Mg₃TiB₈ (magnesium titanium boride) (No. 191) by LDA (remark: doubtful: it includes the strain energy of another functional's geometry) -> MgB₂–TiB₂ mixing energy (P6/mmm endmembers as reference) 64.37 meV/atom
ordered InP₀.₅Sb₀.₅ (No. 115) by revTPSS -> V/N 30 Å^3/atom
Ca2 I1 P1 (No. 166) by mBJ -> conduction-band effective mass 0.52 m₀
intermetallic AgSn₂ (No. 225) by GGA-PBEsol -> theoretical density 7.702 g cm⁻³, mean nearest-neighbour distance 2.892 Å, lattice parameter a 6.678 Å, ⟨dNN⟩ (Ag site, 8-fold coordination) 2.892 Å